The (11-20) surface of NiCuIn (space group P3m1) (6.5 Å film) was studied in PBE, where its mean nearest-neighbour (NN) spacing equals 2.568 Å, its separation of the film's two opposite outermost atomic planes equals 5.200 Å and its minimum interatomic distance equals 2.486 Å.
Within PBE, the (111) surface of L12 Cu3Au (space group Pm-3m) (11.0 Å film) is found to have a mean nearest-neighbour (NN) spacing of 2.639 Å, a separation of the film's two opposite outermost atomic planes of 8.842 Å and a minimum interatomic distance of 2.599 Å.
A (001)-oriented film of zinc diphosphide (about 14 Å thick, with As for the outermost P) was studied in PBEsol, where its mean nearest-neighbour (NN) spacing equals 2.240 Å, its out-of-plane distance between the outermost atoms equals 12.29 Å and its substituent–host nearest-neighbor distance in the film equals 2.297 Å.
An ultrathin sheet of YScCl2 (space group #10) (2 layers) was studied in PBE+D3(BJ), where its mean nearest-neighbour (NN) spacing equals 2.595 Å, its out-of-plane distance between the outermost atoms equals 15.35 Å and its mean interlayer d-spacing equals 9.183 Å.